DFT results

formula, space group, system, method, remark, result
La2AgCuSi2, "P-6m2, no. 187", -, GGA-PBEsol, -, ρ(300 K) 46 μΩ·cm
CoNiZn2, "P4/mmm, no. 123", -, TM, -, magnetization M 0.3 Bohr magnetons per atom
Fe3Ag3O4, "R-3m, no. 166", -, HSE, not the ground state, atomic volume 17 Å3/atom
HfTiAl2, P4/mmm, -, LDA, -, atomic volume 17 Å3/atom
InAl6N7, "R3m, no. 160", "uniaxial [0001] strain of +1%, laterally clamped", r²SCAN, -, elastic strain energy 1.525 meV atom⁻¹; tension-positive uniaxial stress 4.377 GPa
MgBeZn4S6, P3m1, -, HSE, -, calculated electronic band gap 3.7 eV
CaMg7O8, "P3m1, no. 156", -, MACE-MPA-0+D3(BJ) (machine-learned potential), -, atomic volume 12 Å3/atom
Mg2PbSiAs4, "I-4, no. 82", -, LDA, -, effective mass of electrons 0.08 m_e
BeZnTe2, R3m, +4.5% biaxial strain in the (0001) plane, GGA-PBEsol, -, "lowest zone-center optical phonon frequency (negative if imaginary) 54.36 cm⁻¹; lattice thermal conductivity at 300 K, averaged over x, y and z 14.64 W/m·K; lattice thermal conductivity perpendicular to the c axis at 300 K 14.77 W/m·K; c-axis κ_lat at 300 K 14.39 W/m·K; isotopically pure lattice thermal conductivity κ_pure at 300 K, averaged over x, y and z 15.43 W/m·K"
Li2AlF6, "P-3m1, no. 164", -, SevenNet-l3i5 (machine-learned potential), -, lowest zone-center optical phonon frequency (negative if imaginary) 62.79 cm⁻¹
Rb2P3N3, "Fmmm, no. 69", -, r²SCAN, -, mass per unit volume 2.497 g/cm3; mean nearest-neighbour (NN) spacing 1.985 Å; unit cell dimension a 7.720 Å; cell length b 9.536 Å; lattice constant c 11.05 Å; mean nearest-neighbour distance of N 1.534 Å
AgBi3Se6, P-1, -, PBEsol+D3(BJ), doubtful: it relaxed to a cell whose proportions differ from the given one's by over 8%, D(E) averaged from about 0.2 eV below to about 0.2 eV above EF 0.357 states/eV per atom
InB3As4, Cm, -, LDA, -, calculated electronic band gap 0.0 eV
Sc2ZnGeN4, "I-4, no. 82", -, HSE, -, calculated minimum direct band gap 4.197 eV
BaGa2Sn3, "P6/mmm, no. 191", -, HSE, "doubtful: the k-mesh, or the interpolation on it, may be too coarse", D(E) averaged from about 0.2 eV below to about 0.2 eV above EF 0.293 states/eV per atom
Pd7Fe, Fm-3m, -, GGA-PBEsol, -, elastic stiffness c44 100.9 GPa; maximum local spin moment 3.397 μ_B; polycrystalline Poisson's ratio ν (Hill average) 0.341; polycrystalline longitudinal sound velocity 5.062 km s⁻¹; polycrystalline shear wave velocity 2.488 km s⁻¹; Debye characteristic temperature from elastic data 342.6 K